DFT results

orthorhombic ScRh<sub>2</sub>Ir (Cmmm, orthorhombic) by r2SCAN meta-GGA => ΔH<sub>f</sub> -0.57 eV atom⁻¹
Tl4CaCdO8 (R3m) by r2SCAN meta-GGA => ΔH<sub>f</sub> -1.17 eV atom⁻¹
triclinic Ni<sub>2</sub>Mn<sub>3</sub>Ti(PO<sub>4</sub>)<sub>6</sub> (P1, triclinic) by r2SCAN+U => ΔH<sub>f</sub> -2.30 eV atom⁻¹
triclinic Na<sub>2</sub>Mg<sub>5</sub>(PO<sub>4</sub>)<sub>4</sub> (P-1, triclinic) by r2SCAN meta-GGA => ΔH<sub>f</sub> -2.78 eV atom⁻¹
monoclinic Pd<sub>8</sub>AsTe<sub>2</sub> (C2/m, monoclinic) by r2SCAN meta-GGA => ΔH<sub>f</sub> -0.29 eV atom⁻¹
L10 PdAu (P4/mmm) by r2SCAN meta-GGA => ΔH<sub>f</sub> -0.10 eV atom⁻¹
monoclinic C<sub>3</sub>H<sub>5</sub>N<sub>5</sub>O (P2<sub>1</sub>/c, monoclinic) by r2SCAN+rVV10 => ΔH<sub>f</sub> -0.30 eV atom⁻¹
triclinic C<sub>7</sub>H<sub>7</sub>Cl<sub>5</sub>Ru (P-1, triclinic) by r2SCAN+rVV10 => ΔH<sub>f</sub> -0.21 eV atom⁻¹
CsNpI6 (R-3m) by r2SCAN+rVV10 => ΔH<sub>f</sub> -1.10 eV atom⁻¹
triclinic C<sub>12</sub>H<sub>8</sub>F<sub>3</sub>N<sub>3</sub>O (P-1, triclinic) by r2SCAN+rVV10 => ΔH<sub>f</sub> -0.32 eV atom⁻¹
tetragonal Sr<sub>2</sub>NiRh<sub>4</sub>Sb<sub>3</sub> (P-4m2, tetragonal) by r2SCAN meta-GGA => ΔH<sub>f</sub> -0.64 eV atom⁻¹
orthorhombic La<sub>3</sub>Sb<sub>2</sub>S (Fddd, orthorhombic) by r2SCAN+rVV10 => ΔH<sub>f</sub> -1.80 eV atom⁻¹
monoclinic ordered AgTe<sub>0.5</sub>S<sub>0.5</sub> (C2, monoclinic) by r2SCAN meta-GGA => ΔH<sub>f</sub> -0.04 eV atom⁻¹
triclinic C<sub>40</sub>H<sub>24</sub>N<sub>6</sub>O<sub>8</sub>Zn<sub>2</sub> (P-1, triclinic) by r2SCAN+rVV10 => ΔH<sub>f</sub> -0.20 eV atom⁻¹
Tl5Ce2Br12 (C2/m) by r2SCAN+U => ΔH<sub>f</sub> -1.42 eV atom⁻¹
tetragonal Ca<sub>2</sub>Rh<sub>3</sub>ZnGe<sub>4</sub> (P-4m2, tetragonal) by r2SCAN meta-GGA => ΔH<sub>f</sub> -0.63 eV atom⁻¹
orthorhombic MnFe<sub>14</sub>Ir (Cmmm, orthorhombic) by r2SCAN meta-GGA => ΔH<sub>f</sub> -0.02 eV atom⁻¹
orthorhombic Zr<sub>6</sub>Mn<sub>2</sub>Au (Immm, orthorhombic) by r2SCAN meta-GGA => ΔH<sub>f</sub> -0.11 eV atom⁻¹
monoclinic MoNiSi (P2<sub>1</sub>/m, monoclinic) by r2SCAN meta-GGA => ΔH<sub>f</sub> -0.45 eV atom⁻¹
orthorhombic La<sub>3</sub>Zn<sub>2</sub>In<sub>3</sub> (Cmcm, orthorhombic) by r2SCAN meta-GGA => ΔH<sub>f</sub> -0.58 eV atom⁻¹
Y3CuTe2 (C2/m) by r2SCAN+rVV10 => ΔH<sub>f</sub> -1.08 eV atom⁻¹
monoclinic RbCrPuO<sub>6</sub> (P2<sub>1</sub>, monoclinic) by r2SCAN+U => ΔH<sub>f</sub> -2.35 eV atom⁻¹
orthorhombic AgPdGaO<sub>4</sub> (Imma, orthorhombic) by r2SCAN meta-GGA => ΔH<sub>f</sub> -0.98 eV atom⁻¹
orthorhombic Th<sub>6</sub>Cd<sub>7</sub> (Pbam, orthorhombic) by r2SCAN meta-GGA => ΔH<sub>f</sub> -0.17 eV atom⁻¹